DFT results

According to RPBE on r²SCAN+rVV10 geometries, one Fe atom on suspended single-layer 1H-MoS₂ with a vacancy cluster of one Mo plus three nearest-neighbour S atoms, cut from the top face (remark: the same calculation in r2SCAN+rVV10 missed its lab check) has an Eb at the lowest-energy site, relative to the free atom (positive = bound) of 4.93 eV and an energy change from an adatom on the pristine sheet to the most stable site of -3.36 eV. According to r²SCAN with spin–orbit coupling + Boltzmann transport with a constant relaxation time, AlTa₃C₂ MAX phase (relaxed using the r2SCAN functional) (remark: the same calculation in r2SCAN missed its lab check on Hall coefficients for a constant mean free path) has a weak-field ordinary Hall coefficient at 295 K with the magnetic field along the a axis of 27.4 ×10⁻¹⁰ m³/C, a low-field ordinary Hall coefficient RH at 295 K for B ∥ c of -126 ×10⁻¹⁰ m³/C and an orientationally averaged weak-field ordinary Hall coefficient at 295 K of -23.8 ×10⁻¹⁰ m³/C. According to PBE0-D3(BJ)//ωB97X-D3(BJ), the reaction TiI₂(g) + e⁻ → TiI(g) + I⁻(g) (remark: not checked against measurements) has a thermodynamic energy threshold E_thr at 0 K of 0.61 eV. According to optB88-vdW//r²SCAN+rVV10, hexafluoroacetylacetone (enol) adsorbed on bare Ru(0001) (1.01 nm² cell) (remark: not checked against measurements) has a non-dissociative adsorption energy (negative if bound) of -2.22 eV. At the ωB97X-D3(BJ) level, gaseous WFCl3⁻ (quartet, anion of: trichlorofluorotungsten) shows a d(W–F) of 1.923 Å, a W–Cl distance (center to ligand) of 2.368 Å, a smallest Cl–W–Cl bond angle of 91 °, a maximum bond angle θ(Cl-W-Cl) of 178 °, a narrowest Cl–W–F angle of 89 ° and a largest ∠Cl–W–F of 180 °. According to rev-vdW-DF2, Si2H6 adsorbed on Si-terminated tetragonal MoSi2(112) (remark: this method missed its lab check) has an adsorption energy (negative values indicate binding) of -0.39 eV and a ΔE_form (ref. SiH₄(g) and H₂(g)) of -0.28 eV. According to DFT-r2SCAN, a Zn atom (bonded to 4 O and 1 H; to 4 O without the defect; 1.83 Å from the defect) at an O vacancy holding two H (charge 0; as two H on metals; the missing O was bonded to 4 In; nearest metals In at 2.1 Å, In at 2.3 Å, In at 2.3 Å, In at 2.5 Å and Zn at 3.5 Å) in InGaZnO₄ (amorphous, low density, 5.53 g/cm³) (remark: not checked against measurements; a learned potential made the glass; the structure isn't a minimum in HSE06; with the core hole its sign may differ) has an initial-state contribution to the Zn 1s binding energy shift from the average over Zn atoms in the defect-free film of 0.73 eV and a ΔEB(Zn 1s, initial state) with respect to the same site in the defect-free cell of 0.13 eV. At the ωB97M-V/SMD//B3LYP-D4 level, the aqueous oxidation of the Si-Si bond of Si(OH)3-SiH3 (a cluster model of silicon) by H2O2 (6 further explicit waters, etchant at 1 mol/L, multistep oxidation) (remark: this method missed its lab check; in ωB97M-V/SMD it lies below a neighboring minimum, so is no barrier from that side) shows a Gibbs free energy difference ΔG at 25 °C of transition state 1 (Si-O formation accompanied by H transfer) with respect to the sum of the isolated reactants of 66.7 kJ/mol. According to LC-ωPBE-D3(BJ)/SMD//B3LYP-D4, aqueous Hf–N bond cleavage by H₂O₂ (O–O bond intact) in the Hf(OH)₃-NH₂ cluster model of an oxidized hafnium nitride surface (1 M etchant, 3 more waters treated explicitly, bond from the metal to the incoming group forms first) (remark: this method missed its lab check; includes the metal's uptake of water; the metal may hold too few waters) has a G(reactant complex) − G(separated reactants) at 25 °C of -132.3 kJ/mol, a ΔG‡(TS1) vs. separated reactants (Hf–O formation, 25 °C) of -94.9 kJ/mol, a ΔG(INT1) at 25 °C relative to separated reactants (scissile bond intact, incoming non-water ligand coordinated to the metal) of -115.9 kJ/mol, a TS2 free energy vs. free reactants (2 H transfers, 25 °C) of -95.4 kJ/mol, a Gibbs free energy of the second intermediate (bond intact, new non-water ligand on the metal) relative to the separated reactants at 25 °C of -130.3 kJ/mol and a free-energy change from the separated reactants to the third transition state at 25 °C (formation of the Hf-O bond and transfer of 2 H) of -116.8 kJ/mol. At the DFT-HSE06 level, amorphous In-Zn-O (In:Zn = 1:1) (remark: a learned potential made the glass; not checked against measurements) shows an average electron effective mass of 0.228 m₀. According to DFT-r2SCAN, Sn substituting for In (SnIn) in InP (charge +1, atom: P with 1 Sn at 2.53 Å and 3 In at 2.60 Å, 2.5 Å from the defect) has a P Bader charge q (ground state) of -0.82 e and a Δq_Bader(P) relative to the pristine bulk of 0.00 e. At the HSE06 + Boltzmann transport with a constant relaxation time level, rock-salt HfC (relaxed using the r2SCAN functional) (remark: the same calculation in r2SCAN missed its lab check on Hall coefficients for a constant mean free path; the mean Hall coefficient's sign depends on the scattering that is assumed) shows an ordinary low-field Hall coefficient RH at 295 K (negative for electrons) of -3.10 ×10⁻¹⁰ m³/C.